Calculated properties

Calculations on triclinic V<sub>2</sub>ZrS<sub>5</sub> [P-1] with r²SCAN+rVV10 yield a largest atomic moment of 1.81 μB, a magnetisation of 0.00 T and a size of the spin polarisation at Fermi level of 0.00 %.
With DFT (r2SCAN), we obtain for monoclinic Sn<sub>3</sub>Ba<sub>3</sub>N<sub>4</sub> [C2] a theoretical band gap of 0.00 eV.
With r²SCAN+rVV10, we obtain for HfO(CO3) [P21/c] (no spin) an energy of formation of -2.57 eV per atom.
Calculations on tetragonal CrVC [P4/nmm] with DFT (r2SCAN) yield a volume of 10.3 Å³ per atom.
Calculations on a (120)-oriented orthorhombic Fe<sub>4</sub>HfSi<sub>2</sub> surface [Pnnm] with DFT (r2SCAN) yield a surface energy of 2.36 J/m².
Calculations on tetragonal BeFe<sub>4</sub>V<sub>2</sub>Si [P4/mmm] with DFT (r2SCAN) yield a shear modulus of 172 GPa and a Young's modulus of 425 GPa.
Calculations on In2Ge2S3 [R-3m] with r²SCAN+rVV10 yield a theoretical band gap of 0.00 eV.
Calculations on a (211)-oriented cubic Mn<sub>3</sub>Si surface [Pm-3n] with DFT (r2SCAN) yield a surface energy of 1.32 J/m².
Calculations on a (131)-oriented orthorhombic CoLaGe<sub>2</sub> surface [Cmcm] with DFT (r2SCAN) yield a work function of 3.68 eV.
Calculations on orthorhombic InZn<sub>2</sub>N [Pmm2] with DFT (r2SCAN) yield a density of 7.22 g/cm³, an energy above competing phases of 67 meV/atom, a cohesive energy of 2.52 eV/atom and a states at Fermi level of 0.15 per eV per atom.
With DFT (r2SCAN), we obtain for BaCr2SnS5 [P-1] a volume of 25.3 Å³ per atom.
With DFT (r2SCAN), we obtain for NiIn4C2 [P-3] a density of 6.63 g/cm³, an energy above competing phases of 42 meV/atom, a cohesive energy of 4.26 eV/atom and a states at Fermi level of 0.32 per eV per atom.
Calculations on orthorhombic InK<sub>3</sub>As<sub>2</sub> [Ibam] (start: HSE06) with G0W0 from HSE06 yield a least direct gap by G0W0 from HSE06 of 1.71 eV and an excess of the least direct gap over the band gap by G0W0 from HSE06 of 0.00 eV.
With DFT (r2SCAN), we obtain for tetragonal FeMnTa<sub>4</sub> [P4/mmm] a largest atomic moment of 1.68 μB, a magnetisation of 0.09 T, a size of the spin polarisation at Fermi level of 12 % and a lead of parallel spins over the best other order of 5.7 meV per magnetic atom.
Calculations on tetragonal Co<sub>2</sub>W<sub>5</sub>Ti<sub>3</sub> [P4/mmm] with DFT (r2SCAN) (remark: the magnetic order is undecided) yield a largest atomic moment of 1.41 μB, a magnetisation of 0.00 T, a size of the spin polarisation at Fermi level of 0.00 % and a lead of parallel spins over the best other order of -1 meV per magnetic atom.
With DFT (r2SCAN), we obtain for a (211)-oriented tetragonal Zr<sub>2</sub>Be<sub>3</sub>O<sub>7</sub> surface [P-42<sub>1</sub>m] a surface energy of 1.44 J/m².
Calculations on orthorhombic Be<sub>9</sub>Ir<sub>2</sub>W [Pmmn] with DFT (r2SCAN) yield a density of 9.46 g/cm³, an energy above competing phases of 131 meV/atom, a cohesive energy of 5.03 eV/atom and a states at Fermi level of 0.11 per eV per atom.
Calculations on hexagonal Fe<sub>12</sub>BaO<sub>19</sub> [P6<sub>3</sub>mc] with DFT (r2SCAN) yield a net moment of 0.62 μB per atom. Experiment gives Fe12BaO19 (M-type hexaferrite, magnetoplumbite, P63/mmc) a saturation moment per atom of 0.625 μB.
Calculations on orthorhombic TiHf<sub>2</sub>N [Immm] with DFT (r2SCAN) yield a density of 10.72 g/cm³, an energy above competing phases of 60 meV/atom, a cohesive energy of 6.57 eV/atom and a states at Fermi level of 0.45 per eV per atom.
With r²SCAN+rVV10, we obtain for trigonal TiGeMoS<sub>4</sub> [P3m1] a density of 4.35 g/cm³, an energy above competing phases of 147 meV/atom, a cohesive energy of 4.83 eV/atom and a states at Fermi level of 0.27 per eV per atom.
Calculations on tetragonal PtPdCo<sub>2</sub>Ge<sub>2</sub> [P4mm] with DFT (r2SCAN) yield a net moment of 0.00 μB per atom.
Calculations on a (102)-oriented tetragonal HfO<sub>2</sub> surface [P4<sub>2</sub>/nmc] with DFT (r2SCAN) yield an ionization potential of 7.21 eV.
Calculations on TbMn2Al2C [#123] with DFT (r2SCAN) yield an energy of formation of -0.29 eV per atom.
With DFT (r2SCAN), we obtain for monoclinic RuLu<sub>2</sub>O<sub>5</sub> [P2<sub>1</sub>/c] (remark: the magnetic order is undecided) a largest atomic moment of 1.10 μB, a magnetisation of 0.25 T and a lead of parallel spins over the best other order of -1 meV per magnetic atom.